Calculated properties

According to optB88-vdW//rev-vdW-DF2, SiH2CH3 adsorbed on Si-terminated PtSi(011) (axes b < a < c) precovered with 3.8 CH2CHCH2 per nm² (1.58 nm² cell) (remark: the same calculation in rev-vdW-DF2 missed its lab check on clean surfaces) has a ΔE_form with CH₄, SiH₄ and H₂ gases as the energy reference of -0.49 eV and a shift in adsorption energy vs. the clean surface (positive if weaker) of 0.31 eV.
According to binary-encounter-Bethe (BEB) theory on G0W0 levels//ωB97X-D3(BJ), gaseous Rh(Me-amd)2 (name: bis(N,N'-dimethylacetamidinato)rhodium) (remark: not checked against measurements) has a peak value of the total electron ionisation cross-section Q_ion of 41.6 Å² and an electron energy at which the ionization cross section peaks of 72 eV.
At the rev-vdW-DF2 level, MoO₂F₂ on the (110) surface of molybdenum precovered with 7.1 CH₃ species per nm² (1.12 nm² cell) shows a shortest molybdenum-molybdenum bond from adsorbate to surface of 2.56 angstrom, a closest O(ads)–Mo(surf) contact of 2.06 angstrom, a largest Mo-F bond length inside the adsorbate of 1.93 angstrom and a largest Mo-O bond length inside the adsorbate of 2.08 angstrom.
According to RPBE on r²SCAN geometries, W migration by the vacancy mechanism in RhAl in Pm-3m (on Rh's site, paired with a vacancy of Rh, rich limits set by the pure elements or spontaneous vacancies, ignoring other compounds) (remark: the same calculation in r2SCAN missed its lab check; diffusion in real samples may be far faster) has a diffusion activation energy at the equilibrium vacancy concentration under Rh-rich conditions of 5.08 eV and a diffusion activation energy at the equilibrium vacancy concentration under Al-rich conditions of 3.49 eV.
According to HSE06 hybrid DFT, the H–Al complex (Hᵢ–Al_Si) in zircon-type hafnium(IV) silicate (charge +1, spin 1/2, about C1 symmetry, nucleus: O with 1 Si at 1.63 Å and 2 Hf at 2.11 to 2.31 Å, 2.83 Å from the atom with the most spin) has a ¹⁷O isotropic hyperfine coupling constant of -3.87 MHz, a uniaxial hyperfine constant b of the oxygen-17 nucleus (A∥ = a + 2b) of -4.35 MHz, a spin density integrated over the atom's Voronoi cell of 0.022 electrons, a s-projected spin magnetization within the atom's PAW sphere of 0.001 electrons and an integrated p spin density inside the atomic PAW sphere of 0.021 electrons.
At the r2SCAN meta-GGA level, an In atom (bonded to 5 O and 1 H; to 6 O without the defect; 2.03 Å from the defect) at an O vacancy holding one H (charge +1; as H on metal; the missing O was bonded to 2 In and 2 Zn; nearest metals Zn at 1.8 Å, In at 2.2 Å, In at 2.2 Å, Zn at 2.9 Å and Zn at 3.5 Å) in amorphous 5:1:3 indium-gallium-zinc oxide (remark: such values missed their lab check, which had only other elements; a learned potential made the glass) shows a nuclear quadrupole interaction constant C_Q(¹¹⁵In) of 106 MHz and an electric field gradient asymmetry parameter of 0.72.
At the HSE06-D3(BJ)//r²SCAN+rVV10 level, the reaction H2Se(g) → SeH* + H* (dissociative adsorption) at the two atoms of one dimer (bare As and bare As) on β phase of the clean GaAs(001)-c(4×4) surface (the dimer is the middle one of its block, 1.28 nm² cell) (remark: not checked against measurements) shows an adsorption energy of the reactant before it reacts (negative values mean binding) of -0.33 eV and a product energy referenced to the separated reactants of 0.53 eV.
According to RPBE on r²SCAN geometries, La migration by the vacancy mechanism in MoC in P-6m2 (on Mo's site, paired with a vacancy of Mo) (remark: not checked against measurements; the host rearranges differently round the pair and the lone vacancy) has a binding energy of the solute–vacancy pair (positive values mean binding) of 2.76 eV.
According to CCSD(T)//ωB97X-D3(BJ), gaseous SnMe3(OSiH3) (name: trimethyl(siloxo)tin) (remark: not checked against measurements; the ion is at best metastable) has an anion vertical electron detachment energy (VEDE) of 1.69 eV.
According to rev-vdW-DF2, SiH3SiH2SiH2 adsorbed on Si-terminated tetragonal MoSi2(112) precovered with 4.0 N(CH3)2 per nm² (1.24 nm² cell) (remark: this method missed its lab check on clean surfaces) has a formation energy ΔEf with respect to gaseous SiH₄ and H₂ of -0.38 eV and a shift in adsorption energy vs. the clean surface (positive if weaker) of 0.64 eV.
According to DD-PBE0, interstitial H in amorphous In-W-Zn oxide (In:W:Zn = 3:1:2) (155-atom sample no. 2) (remark: a learned potential made the glass; not checked against measurements) has a charge transition level ε(+1/-1) below the CBM using the lowest-energy site of each charge state (-1 state restricted to the hydride) of 0.08 eV and a defect level +1/-1 below EC (positive = below the CBM), with each charge state at its minimum-energy site of 0.59 eV.
According to r²SCAN ΔSCF, the Si–F complex (Si_Zr–F_O) in monoclinic zirconium(IV) oxide (charge -1, on the O site with 4 Zr at 2.15 to 2.27 Å, atom: Si with 3 O at 1.74 to 1.79 Å, part of the defect) (remark: such values missed their lab check; the frozen core may make Si's shifts 10 to 20% too large) has a Si 2p core-level binding energy shift relative to substitutional Si on the Zr site in charge state 0 of -3.07 eV, an initial-state contribution to the Si 2p core-level shift relative to substitutional Si on the Zr site in charge state 0 of -2.67 eV and a final-state component of the Si 2p CLS (vs. Si_Zr with q = 0) of -0.40 eV.
According to RPBE//rev-vdW-DF2, the reaction Ru(CO)₄* → Ru(CO)₃* + CO* on the Ru/Si termination of CsCl-type RuSi(110) precovered by Si at 14.4 per nm² (0.97 nm² cell) (remark: the clean surface's value is doubtful) has a TS energy shift, covered minus clean surface, gas-referenced of 1.36 eV.
According to transition-state theory on HSE06-D3(BJ)//r²SCAN+rVV10, the reaction Zn-O-H* + ZrCl4 → Zn-O-ZrCl3* + HCl (next cycle's ligand exchange; following O-H* + ZnMe2 → O-ZnMe* + CH4 and then O-ZnMe* + H2O → O-Zn(OH)* + CH4; the grafted Zn is bonded to one O and one OH of the surface) on OH-terminated α-cristobalite SiO₂(101) with 4.9 OH nm⁻² as single silanols (1.63 nm² cell) (remark: r2SCAN+rVV10 missed its lab check on barriers; the products lie above the transition state) has a log10 of the first-order rate constant in s⁻¹ for barrier crossing from the adsorbed state at 100 °C of -1.2, a log10 of the first-order rate constant in s⁻¹ for barrier crossing from the adsorbed state at 200 °C of 1.9, a log10 of the first-order rate constant in s⁻¹ for barrier crossing from the adsorbed state at 300 °C of 3.9 and a log10 of the first-order rate constant in s⁻¹ for barrier crossing from the adsorbed state at 400 °C of 5.3.
At the ωB97M-V/SMD//B3LYP-D4 level, transition state 2 in the aqueous-phase scission of the Si-Si bond of SiH(SiH₃)₂-SiH₃, a cluster model of Si, by the F⁻ anion (2 further explicit waters, etchant at 1 mol/L, associative path; at this point: Si-Si breaks) shows a q_IAO(central Si) of 0.71 e and an IAO charge on the leaving Si of -0.27 e.
According to optB88-vdW//rev-vdW-DF2, the migration of the cyclic ligand from Ru(cyclo[CH₂CHCHCHCHCH])* onto the Al/Ru-terminated RuAl(110) surface, leaving a bare Ru adatom (remark: this method puts whole depositions too far uphill; an adsorbate's ring lies on the surface, and has nearly left its metal) has a reaction energy relative to isolated adsorbed species, without coadsorbate interactions of 0.38 eV.
At the RPBE on rescaled r²SCAN geometries level, a free-standing 1.12 nm thick (110) film of Mo3Si in Pm-3n (13 atomic layers, both faces Si-terminated, 300 K, current along [1-10]) (remark: not checked against measurements) shows a width-normalised ballistic conductance for a chemical potential shift of -0.2 eV of 5.53 G₀/nm, a width-normalised ballistic conductance for a chemical potential shift of -0.1 eV of 5.73 G₀/nm, a width-normalised ballistic conductance for a chemical potential shift of +0.1 eV of 6.18 G₀/nm and a width-normalised ballistic conductance for a chemical potential shift of +0.2 eV of 6.88 G₀/nm.
According to r²SCAN-D4/SMD//B3LYP-D4, the aqueous cleavage of the Hf-N bond of Hf(NH2)3-NHHf(NH2)3 (a cluster model of a nitrogen-rich nitride of Hf) by OH⁻ (3 further explicit waters, etchant at 1 mol/L, hydrolysis) (remark: this method missed its lab check; the metal has fewer neighbors than in many solids, so may react far more easily than its film; the metal may hold too few waters; ωB97M-V's barriers on metals are below measured ones; forms with a further bridge, which can be much lower, were left out) has a ΔG‡(25 °C, largest rise from reactants or any earlier minimum) of 45.9 kJ/mol and a log₁₀(k_TST/s⁻¹) per bond (25 °C, [etchant] = 1 M) of 4.7.
According to G0W0@ωB97X-D3(BJ)//ωB97X-D3(BJ), gaseous HfF3(NMe2) (name: (dimethylamido)trifluorohafnium) (remark: not checked against measurements) has a vertical ionization energy from occupied level 1 (counted from the HOMO, degenerate levels as one) of 9.4 eV, a vertical ionization energy from occupied level 2 (counted from the HOMO, degenerate levels as one) of 12.2 eV, a vertical ionization energy from occupied level 3 (counted from the HOMO, degenerate levels as one) of 13.8 eV, a vertical ionization energy from occupied level 4 (counted from the HOMO, degenerate levels as one) of 14.5 eV, a vertical ionization energy from occupied level 5 (counted from the HOMO, degenerate levels as one) of 14.6 eV and a vertical ionization energy from occupied level 6 (counted from the HOMO, degenerate levels as one) of 15.1 eV.
At the r²SCAN ΔSCF on r²SCAN+rVV10 geometries level, a surface Cu atom (bonded to 8 Cu, and to 2 C of the adsorbate; 0.1 Å above the adsorbate-free surface's top heavy atom) beside intact adsorbed acetylacetone (enol) on adsorbate-free Cu (100) facet (coverage 0.99 per nm²) (remark: its lab check passed, but had no case like this) shows a Cu 2p3/2 binding energy (referenced to the Fermi level, calibrated to one measured line) of 932.69 eV, a Cu 2p3/2 core-level shift with respect to the substrate line of -0.11 eV, a Cu 2p3/2 initial-state shift vs. the substrate line of -0.23 eV and a Cu 2p3/2 core-level shift from the substrate line (final-state part only) of 0.12 eV.
According to TASK, C substituting for Ga near the Si₃N₄/GaN interfaces on both polar faces (3.7 Å into the GaN from interface 1, the Ga face, (0001), of GaN against Si3N4) (remark: one site in one model; shallow levels aren't counted) has a most stable defect charge state with the Fermi energy at the valence-band maximum of GaN of 2 e and a stable charge state at the CBM of GaN of 0.00 e.
At the rev-vdW-DF2 level, the band of the bend of SiH bonded to three Si (2 modes per cell) at the reacting site after the step SiH3Cl(g) → SiH2Cl* + H* (at neighbouring atoms of two dimers in one row (bare Si and bare Ge)) on clean, 2×1-reconstructed (001) face of silicon (2.4 nm² cell) (remark: the product may have lower forms) shows a harmonic vibrational frequency (intensity-weighted average) of 597 cm-1.
According to RPBE//rev-vdW-DF2, SiH₂I₂* ⟶ SiH₂I* + I* on a 19.1 nm⁻² Ir-precovered, Si-terminated IrSi(011) surface (b < a < c) (1.57 nm² cell) (remark: not checked against measurements; it may split as it lands; the surface itself rearranges; an adsorbed state may be short-lived) has a reaction energy relative to isolated adsorbed species, without coadsorbate interactions of -1.80 eV.
According to B3LYP-D4/C-PCM, the second transition state in the aqueous cleavage of the Si-C bond of Si(OH)2-CH2 in the ring Si(OH)2CH2(SiH2CH2) (a cluster model of SiC or SiCO) by HF (3 further explicit waters, etchant at 1 mol/L, associative path; at this point: Si-C breaks and 2 H transfers) has a Si–C(leaving group) distance of 2.585 angstrom and a magnitude of the imaginary vibrational frequency of 206 cm-1.